According to HISS + transition-state theory with r2SCAN prefactors, interstitial hydrogen in amorphous indium gallium zinc oxide (In:Ga:Zn = 2:1:3) (162-atom model no. 1) (remark: a learned potential made the glass; the activation energy is too high, to judge by measurements) has a diffusion activation energy of the defect (charge state +1, 100–400 °C) of 1.48 eV and a log10 D_0 (cm²/s), q = +1, 100–400 °C of -1.3. At the r2SCAN + transition-state theory level, H at an interstitial site in low-density amorphous InGaZnO4, ρ = 5.24 g cm⁻³ (168-atom model no. 3) (remark: a learned potential made the glass; the activation energy is too high, to judge by measurements) shows a diffusion activation energy of the defect (charge state +1, 100–400 °C) of 0.98 eV and a log10 D_0 (cm²/s), q = +1, 100–400 °C of -3.1. At the HSE06 (relaxed in HSE06) + transition-state theory with r2SCAN prefactors level, O-site vacancy in 1:5 Ga:Zn amorphous oxide (cation atomic ratio) (150-atom model no. 5) (remark: a learned potential made the glass; not checked against measurements) shows a diffusion activation energy of the defect (charge state +2, 100–400 °C) of 1.49 eV and a log10 D_0 (cm²/s), q = +2, 100–400 °C of -1.4. At the r2SCAN + transition-state theory level, a-In-Ga-O (In:Ga = 2:1) containing an H_i defect (180-atom model no. 3) (remark: a learned potential made the glass; the activation energy is too high, to judge by measurements) shows a diffusion activation energy of the defect (charge state +1, 100–400 °C) of 1.42 eV and a log10 D_0 (cm²/s), q = +1, 100–400 °C of -0.8. At the DD-PBE0 + transition-state theory with r2SCAN prefactors level, interstitial H in amorphous In-Ga-Zn oxide (In:Ga:Zn = 4:1:1) (174-atom sample no. 5) (remark: a learned potential made the glass; the activation energy is too high, to judge by measurements) shows a diffusion activation energy of the defect (charge state +1, 100–400 °C) of 1.29 eV and a log10 D_0 (cm²/s), q = +1, 100–400 °C of -2.3. At the DD-PBE0 + transition-state theory with r2SCAN prefactors level, oxygen vacancy in amorphous indium–gallium–zinc oxide (In:Ga:Zn atomic ratio 1:1:4) (156-atom model no. 4) (remark: a learned potential made the glass; not checked against measurements) shows a diffusion activation energy of the defect (charge state +2, 100–400 °C) of 1.58 eV and a log10 D_0 (cm²/s), q = +2, 100–400 °C of -0.3. According to DD-PBE0 + transition-state theory with r2SCAN prefactors, oxygen vacancy in amorphous indium–gallium–zinc oxide (In:Ga:Zn atomic ratio 3:1:2) (168-atom model no. 1) (remark: a learned potential made the glass; not checked against measurements; corrected for the glass's own relaxation) has a diffusion activation energy of the defect (charge state +2, 100–400 °C) of 1.34 eV and a log10 D_0 (cm²/s), q = +2, 100–400 °C of -1.2. According to HSE06 + transition-state theory with r2SCAN prefactors, a-In-Zn-O (In:Zn = 2:1) containing an H_i defect (168-atom model no. 4) (remark: a learned potential made the glass; the activation energy is too high, to judge by measurements) has a diffusion activation energy of the defect (charge state +1, 100–400 °C) of 1.34 eV and a log10 D_0 (cm²/s), q = +1, 100–400 °C of -1.5. According to HISS + transition-state theory with r2SCAN prefactors, oxygen vacancy in amorphous indium–gallium–zinc oxide (In:Ga:Zn atomic ratio 2:3:1) (174-atom model no. 5) (remark: a learned potential made the glass; not checked against measurements) has a diffusion activation energy of the defect (charge state +2, 100–400 °C) of 1.69 eV and a log10 D_0 (cm²/s), q = +2, 100–400 °C of -1.2. At the r2SCAN + transition-state theory level, oxygen vacancy in amorphous indium–gallium–zinc oxide (In:Ga:Zn atomic ratio 1:2:1) (171-atom model no. 7) (remark: a learned potential made the glass; not checked against measurements) shows a diffusion activation energy of the defect (charge state +2, 100–400 °C) of 1.74 eV and a log10 D_0 (cm²/s), q = +2, 100–400 °C of -1.7. According to HISS + transition-state theory with r2SCAN prefactors, interstitial hydrogen in amorphous indium gallium zinc oxide (In:Ga:Zn = 4:2:3) (168-atom model no. 2) (remark: a learned potential made the glass; the activation energy is too high, to judge by measurements; the highest saddle's energy is only estimated) has a diffusion activation energy of the defect (charge state +1, 100–400 °C) of 1.54 eV and a log10 D_0 (cm²/s), q = +1, 100–400 °C of -0.8. According to DD-PBE0 + transition-state theory with r2SCAN prefactors, interstitial hydrogen in amorphous indium gallium zinc oxide (In:Ga:Zn = 2:1:1) (171-atom model no. 8) (remark: a learned potential made the glass; the activation energy is too high, to judge by measurements) has a diffusion activation energy of the defect (charge state +1, 100–400 °C) of 1.60 eV and a log10 D_0 (cm²/s), q = +1, 100–400 °C of -1.6. According to HSE06 + transition-state theory with r2SCAN prefactors, interstitial H in amorphous In-Ga-Zn oxide (In:Ga:Zn = 5:1:6) (162-atom sample no. 6) (remark: a learned potential made the glass; the activation energy is too high, to judge by measurements) has a diffusion activation energy of the defect (charge state +1, 100–400 °C) of 1.08 eV and a log10 D_0 (cm²/s), q = +1, 100–400 °C of -1.1. According to HSE06 (relaxed in HSE06) + transition-state theory with r2SCAN prefactors, interstitial hydrogen in amorphous indium gallium zinc oxide (In:Ga:Zn = 2:2:1) (168-atom model no. 6) (remark: a learned potential made the glass; the activation energy is too high, to judge by measurements; corrected for the glass's own relaxation) has a diffusion activation energy of the defect (charge state +1, 100–400 °C) of 1.27 eV and a log10 D_0 (cm²/s), q = +1, 100–400 °C of -1.4. At the r2SCAN + transition-state theory level, interstitial H in amorphous Ga-Zn oxide (Ga:Zn = 1:2) (mean over samples) (remark: a learned potential made the glass; the activation energy is too high, to judge by measurements) shows a diffusion activation energy of the defect (charge state +1, 100–400 °C) of 1.27 eV. At the r2SCAN + transition-state theory level, a-In-Zn-O (In:Zn = 1:3) containing an H_i defect (153-atom model no. 3) (remark: a learned potential made the glass; the activation energy is too high, to judge by measurements) shows a diffusion activation energy of the defect (charge state +1, 100–400 °C) of 1.45 eV and a log10 D_0 (cm²/s), q = +1, 100–400 °C of -0.8. At the HSE06 + transition-state theory with r2SCAN prefactors level, interstitial hydrogen in amorphous indium gallium zinc oxide (In:Ga:Zn = 3:2:1) (174-atom model no. 3) (remark: a learned potential made the glass; the activation energy is too high, to judge by measurements) shows a diffusion activation energy of the defect (charge state +1, 100–400 °C) of 1.50 eV and a log10 D_0 (cm²/s), q = +1, 100–400 °C of 0.1. According to HSE06 (relaxed in HSE06) + transition-state theory with r2SCAN prefactors, O-site vacancy in 1:2 In:Zn amorphous oxide (cation atomic ratio) (156-atom model no. 1) (remark: a learned potential made the glass; not checked against measurements; the highest saddle's energy is only estimated) has a diffusion activation energy of the defect (charge state +2, 100–400 °C) of 1.37 eV and a log10 D_0 (cm²/s), q = +2, 100–400 °C of -1.5. According to HSE06 (relaxed in HSE06) + transition-state theory with r2SCAN prefactors, V_O defect in amorphous In2O3 (180-atom model no. 5) (remark: a learned potential made the glass; not checked against measurements) has a diffusion activation energy of the defect (charge state +2, 100–400 °C) of 1.14 eV and a log10 D_0 (cm²/s), q = +2, 100–400 °C of -1.6. According to DD-PBE0 + transition-state theory with r2SCAN prefactors, interstitial hydrogen in amorphous indium gallium zinc oxide (In:Ga:Zn = 2:1:2) (161-atom model no. 3) (remark: a learned potential made the glass; the activation energy is too high, to judge by measurements) has a diffusion activation energy of the defect (charge state +1, 100–400 °C) of 1.00 eV and a log10 D_0 (cm²/s), q = +1, 100–400 °C of -2.4. At the DD-PBE0 + transition-state theory with r2SCAN prefactors level, O-site vacancy in 1:5 In:Ga amorphous oxide (cation atomic ratio) (180-atom model no. 6) (remark: a learned potential made the glass; not checked against measurements; corrected for the glass's own relaxation) shows a diffusion activation energy of the defect (charge state +2, 100–400 °C) of 1.96 eV and a log10 D_0 (cm²/s), q = +2, 100–400 °C of -0.8. At the r2SCAN + transition-state theory level, O-site vacancy in 1:1 Ga:Zn amorphous oxide (cation atomic ratio) (162-atom model no. 2) (remark: a learned potential made the glass; not checked against measurements; corrected for the glass's own relaxation) shows a diffusion activation energy of the defect (charge state +2, 100–400 °C) of 1.64 eV and a log10 D_0 (cm²/s), q = +2, 100–400 °C of -2.3. According to HSE06 + transition-state theory with r2SCAN prefactors, interstitial H in amorphous In-Ga-Zn oxide (In:Ga:Zn = 1:3:2) (168-atom sample no. 6) (remark: a learned potential made the glass; the activation energy is too high, to judge by measurements) has a diffusion activation energy of the defect (charge state +1, 100–400 °C) of 1.17 eV and a log10 D_0 (cm²/s), q = +1, 100–400 °C of -0.4. According to HSE06 + transition-state theory with r2SCAN prefactors, a-In-Ga-O (In:Ga = 1:1) containing an H_i defect (180-atom model no. 3) (remark: a learned potential made the glass; the activation energy is too high, to judge by measurements) has a diffusion activation energy of the defect (charge state +1, 100–400 °C) of 1.45 eV and a log10 D_0 (cm²/s), q = +1, 100–400 °C of -0.6.